La4Bi3Te (I4/mmm) was studied in r2SCAN meta-GGA, where its magnetization M equals 0.00 μB per atom.
Within BEEF-vdW, on RPBE's structures, the HfZn4 (110) surface (I4/m) (slab: large) is found to have an energy of adsorption Ead of hydrogen at the BEEF-vdW level of -0.17 eV, an energy of adsorption Ead of nitrogen at the BEEF-vdW level of -1.71 eV and a hydrogen adsorption energy minus nitrogen adsorption energy with the BEEF-vdW functional of 1.55 eV.
Within r2SCAN meta-GGA, the (110) surface of Ba7Sb3O2 (I4/mmm) is found to have an E_vac − EF of 2.06 eV.
Within HSE06+D3, TlNdTe4 (P4/nbm) is found to have an enthalpy of formation of -0.86 eV per atom.
Ga4Al2O9 (C2/m) was studied in HSE06 hybrid DFT, where its calculated VBM–CBM gap equals 4.79 eV.
Within r2SCAN meta-GGA, Lu3Y (P63/mmc) is found to have an atomic volume of 30.4 Å³ per atom.
Ca24Ru5MoO36 (P-3) was studied in r2SCAN meta-GGA, where its atomic volume equals 12.7 Å³ per atom.
Within r2SCAN meta-GGA, the Rb2CaF4 (001) surface (I4/mmm) is found to have an ionization potential of 6.76 eV.
Within r2SCAN meta-GGA, BaHfF6 (Cmme) is found to have a density of 6.01 g/cm³, a decomposition energy ΔEd (compound minus competing phases) of 9 meV atom⁻¹ and a cohesive energy Ec of 5.89 eV per atom.
Li7AsN4 (P-43m) was studied in r2SCAN meta-GGA, where its density equals 2.75 g/cm³ and its cohesive energy Ec equals 3.31 eV per atom.
Within r2SCAN meta-GGA, CaNi2Al (P63/mmc) is found to have a B0 of 69 GPa.
Fe3Co4Al (Im-3m) was studied in r2SCAN meta-GGA, where its enthalpy of formation equals -0.30 eV per atom.
Within HSE06 hybrid DFT, Nd3CuSnS7 (P63) (remark: 4f levels left out) is found to have a calculated VBM–CBM gap of 2.82 eV.
Sc2SiS (Cmcm) was studied in HSE06 hybrid DFT, where its enthalpy of formation equals -1.45 eV per atom.
Within r2SCAN meta-GGA, ZrTaCo4 (F-43m) is found to have a formation energy E_f of the most favorable swap defect between two different elements of -0.48 eV.
Within HSE06 hybrid DFT, Y2FeCrO6 (P21/c) is found to have a calculated minimum direct energy gap of 3.07 eV.